Simulation summary

Task: estimate the LAK on r2SCAN geometries result for an O atom (bonded to 3 In and 1 Ga; 2.62 Å from the defect) at interstitial H (charge +1; as a hydroxyl; nearest metals Zn at 2.2 Å, Ga at 2.4 Å, Zn at 2.4 Å, In at 2.6 Å and In at 2.8 Å) in amorphous oxide with a metal composition of In:Ga:Zn = 2:1:1 (remark: such values missed their lab check; a learned potential made the glass).
Answer: quadrupole coupling C_Q of ¹⁷O -1.95 MHz

Task: estimate the LAK on r2SCAN geometries result for an O atom (bonded to 1 In and 3 Zn at 1.87 to 2.27 Å) in In-Zn-O in the amorphous phase (In:Zn at. ratio 1:1) (defect-free, quenched sample 3) (remark: such values missed their lab check; a learned potential made the glass).
Answer: quadrupole coupling C_Q of ¹⁷O 2.84 MHz

Q: What does HSE06 on r2SCAN geometries give for an O atom (bonded to 1 In, 1 Ga and 1 Zn at 1.84 to 2.25 Å) in amorphous oxide with a metal composition of In:Ga:Zn = 1:1:2 (defect-free, quenched sample 4) (remark: such values missed their lab check; a learned potential made the glass)?
A: The quadrupole coupling C_Q of ¹⁷O is 3.91 MHz.

Q: What does LAK on r2SCAN geometries give for an O atom (neighbours Ga at 1.83 Å (which has 4 O), Ga at 1.90 Å (4 O), Zn at 2.08 Å (4 O); 2.48 Å from the defect) at an O vacancy (charge +2; the missing O was bonded to 1 In, 2 Ga and 1 Zn; nearest metals Ga at 2.4 Å, Zn at 2.5 Å, In at 2.5 Å, Ga at 2.8 Å and Ga at 3.6 Å) in amorphous oxide with a metal composition of In:Ga:Zn = 1:2:1 (remark: such values missed their lab check; a learned potential made the glass)?
A: The quadrupole coupling C_Q of ¹⁷O is 5.66 MHz and the field-gradient asymmetry η is 0.20.

Q: What does r²SCAN give for an O atom (bonded to 2 In, 1 Ga and 1 Zn at 2.09 to 2.18 Å) in amorphous InGaZnO4 (defect-free, quenched sample 2) (remark: such values missed their lab check; a learned potential made the glass)?
A: The quadrupole coupling C_Q of ¹⁷O is -2.30 MHz and the field-gradient asymmetry η is 0.69.

Q: What does LAK on r2SCAN geometries give for an O atom (bonded to 1 In, 1 Ga and 2 Zn; 3.15 Å from the defect) at interstitial H (charge -1; as a hydroxyl; nearest metals Zn at 2.4 Å, Zn at 2.5 Å, In at 2.5 Å, Zn at 2.5 Å and In at 2.9 Å) in amorphous oxide with a metal composition of In:Ga:Zn = 5:1:6 (remark: such values missed their lab check; a learned potential made the glass; metals trap two of the electrons, and in HSE06 such forms are almost never as stable as charge +1; includes a lasting rearrangement of the glass)?
A: The quadrupole coupling C_Q of ¹⁷O is -2.22 MHz.

Task: estimate the HSE06 on r2SCAN geometries result for an O atom (bonded to 3 Ga at 1.80 to 1.94 Å) in In-Ga-O in the amorphous phase (In:Ga at. ratio 1:5) (defect-free, quenched sample 1) (remark: such values missed their lab check; a learned potential made the glass).
Answer: quadrupole coupling C_Q of ¹⁷O 4.18 MHz

Task: estimate the r²SCAN result for an O atom (bonded to 4 In; to 3 In without the defect; 2.35 Å from the defect) at interstitial H (charge -1; as H on metal; nearest metals In at 1.9 Å, In at 1.9 Å, In at 2.1 Å, In at 3.0 Å and In at 3.2 Å) in In-Zn-O in the amorphous phase (In:Zn at. ratio 5:1) (remark: such values missed their lab check; a learned potential made the glass; usually not the lowest form at this charge).
Answer: quadrupole coupling C_Q of ¹⁷O 1.00 MHz and field-gradient asymmetry η 0.24

Q: What does r2SCAN with semicore states give for an O atom (bonded to 1 In, 1 Ga and 2 Zn at 1.86 to 2.32 Å) in amorphous oxide with a metal composition of In:Ga:Zn = 1:3:2 (defect-free, quenched sample 5) (remark: such values missed their lab check; a learned potential made the glass)?
A: The quadrupole coupling C_Q of ¹⁷O is -2.90 MHz.

Task: estimate the r2SCAN with semicore states result for an O atom (bonded to 3 In and 1 Ga at 1.86 to 2.50 Å) in amorphous oxide with a metal composition of In:Ga:Zn = 3:1:1 (defect-free, quenched sample 1) (remark: such values missed their lab check; a learned potential made the glass).
Answer: quadrupole coupling C_Q of ¹⁷O -3.24 MHz

Task: estimate the HSE06 on r2SCAN geometries result for an O atom (bonded to 3 In and 1 Zn; 3.68 Å from the defect) (the lower in coupling of 2 such) at interstitial H (charge -1; as a hydroxyl; nearest metals Zn at 2.3 Å, In at 2.4 Å, In at 2.7 Å, In at 2.8 Å and In at 3.0 Å) in amorphous oxide with a metal composition of In:Ga:Zn = 3:1:2 (remark: such values missed their lab check; a learned potential made the glass; metals trap two of the electrons, and in HSE06 such forms are almost never as stable as charge +1; includes a lasting rearrangement of the glass).
Answer: quadrupole coupling C_Q of ¹⁷O -2.89 MHz

Q: What does LAK on r2SCAN geometries give for an O atom (bonded to 3 Ga; 2.92 Å from the defect) at interstitial H (charge +1; as a hydroxyl; nearest metals Ga at 2.3 Å, Ga at 2.3 Å, Ga at 2.8 Å, Ga at 2.8 Å and Ga at 3.2 Å) in amorphous Ga2O3 (remark: such values missed their lab check; a learned potential made the glass)?
A: The quadrupole coupling C_Q of ¹⁷O is 3.58 MHz.